We ran HSE06 ΔSCF on r2SCAN geometries on a Ga atom (with a share of the trapped electrons; neighbours O at 1.90, 1.94 and 2.16 Å; nearest metal Ga at 2.62 Å; 3.17 Å from the defect) at interstitial H (charge -1; as a hydroxyl; nearest metals Ga at 2.5 Å, In at 2.6 Å, Ga at 2.8 Å, In at 2.9 Å and Ga at 2.9 Å) in amorphous InGaO_x (In/Ga = 1/2) (remark: not checked against measurements; a learned potential made the glass; metals trap two of the electrons, and in HSE06 such forms are almost never as stable as charge +1; includes a lasting rearrangement of the glass; without the cell's charged background, about 0.2 eV higher per unit of positive charge) and found that its core-electron binding energy shift ΔCEBE of Ga 2p from the Ga mean in the defect-free film is -0.47 eV.
We ran PBEsol ΔSCF on r2SCAN geometries on Sb on Ga's site in zinc-blende GaP (space group F-43m) (charge +2, atom: Ga with 4 P at 2.35 to 2.41 Å, 3.9 Å from the defect) (remark: such values missed their lab check, which had only other elements; one k-point can split like atoms by about 0.3 eV) and found that its Ga 2p XPS chemical shift relative to the defect-free host is 0.61 eV.
We ran r2SCAN ΔSCF on HSE06 geometries on a Ga atom (bonded to 3 O at 1.85 to 1.94 Å and 2 Zn at 2.74 to 2.79 Å; 1.6 Å from the defect's centre; 2.8 Å into the amorphous InGaZnO4 from the interface) at an O vacancy (charge 0; 2.2 Å into the amorphous InGaZnO4 from the interface) in a stack of amorphous InGaZnO4 capped with amorphous SiO2 (remark: atoms' shifts narrowly missed their lab check; one small model of the interface) and found that its E_B − ⟨E_B⟩ for Ga 2p (average taken inside the amorphous InGaZnO4 without the defect) is -0.04 eV.
We ran HSE06 ΔSCF on r2SCAN geometries on a Ga atom (with a share of the trapped electrons; neighbours O at 1.82, 1.87 and 1.99 Å; nearest metal In at 2.71 Å; 1.54 Å from the defect) at an O vacancy (charge 0; the missing O was bonded to 2 In and 1 Ga; nearest metals Ga at 1.5 Å, In at 1.7 Å, In at 2.5 Å, Ga at 2.8 Å and Zn at 3.1 Å) in amorphous oxide with a metal composition of In:Ga:Zn = 2:3:1 (remark: not checked against measurements; a learned potential made the glass) and found that its core-electron binding energy shift ΔCEBE of Ga 2p from the Ga mean in the defect-free film is -0.16 eV.
When a Ga atom (neighbours O at 1.85, 1.87 and 1.92 Å; H at 1.60 Å; nearest metal Ga at 2.80 Å; 1.6 Å from the defect) at an O vacancy holding one H (charge -1; as H on metal; the missing O was bonded to 3 Ga; nearest metals Ga at 1.5 Å, Ga at 1.5 Å, Ga at 1.8 Å, Ga at 3.3 Å and Ga at 3.5 Å) in amorphous GaZnO_x (Ga/Zn = 5/1) is calculated with LAK ΔSCF on r2SCAN geometries (remark: not checked against measurements; a learned potential made the glass; metals trap two of the electrons; without the cell's charged background, about 0.2 eV higher per unit of positive charge), the core-electron binding energy shift ΔCEBE of Ga 2p from the Ga mean in the defect-free film is -0.38 eV.
We ran LAK ΔSCF on r2SCAN geometries on a Ga atom (with a share of the trapped electrons; neighbours O at 1.85, 1.87 and 1.89 Å; nearest metal Ga at 2.46 Å; 1.64 Å from the defect) at an O vacancy with one H 2.2 Å away (charge -1; as H on metal; the missing O was bonded to 2 Ga and 2 Zn; the metals nearest to the vacant site are Ga at 1.4 Å, Ga at 1.6 Å, Zn at 2.1 Å, Zn at 2.6 Å and Zn at 2.7 Å) in amorphous GaZnO_x (Ga/Zn = 1/1) (remark: not checked against measurements; a learned potential made the glass; metals trap two of the electrons; without the cell's charged background, about 0.2 eV higher per unit of positive charge) and found that its core-electron binding energy shift ΔCEBE of Ga 2p from the Ga mean in the defect-free film is -0.74 eV.
When a Ga atom (with a share of the trapped electrons; neighbours O at 1.89, 1.90 and 1.92 Å; nearest metal In at 2.66 Å; 1.52 Å from the defect) at an O vacancy (charge 0; the missing O was bonded to 1 In and 2 Ga; nearest metals Ga at 1.5 Å, In at 1.8 Å, Ga at 2.3 Å, Ga at 3.2 Å and Ga at 3.4 Å) in amorphous In-Ga oxide (In:Ga = 1:5) is calculated with r2SCAN ΔSCF (remark: not checked against measurements; a learned potential made the glass), the core-electron binding energy shift ΔCEBE of Ga 2p from the Ga mean in the defect-free film is -0.34 eV.
We ran LAK ΔSCF on r2SCAN geometries on a Ga atom (with a share of the trapped electrons; neighbours O at 1.85, 1.85 and 2.19 Å; nearest metal Zn at 2.39 Å; 2.82 Å from the defect) at interstitial H (charge -1; as a hydroxyl; nearest metals Ga at 2.5 Å, Zn at 2.5 Å, Ga at 2.5 Å, Ga at 2.7 Å and Ga at 2.8 Å) in amorphous GaZnO_x (Ga/Zn = 2/1) (remark: not checked against measurements; a learned potential made the glass; metals trap two of the electrons; without the cell's charged background, about 0.2 eV higher per unit of positive charge) and found that its core-electron binding energy shift ΔCEBE of Ga 2p from the Ga mean in the defect-free film is -0.38 eV.